Simulation summary

Bi2Se2Te, freestanding sheet by revPBE+D3(BJ) => CBM depth below vacuum 4.75 eV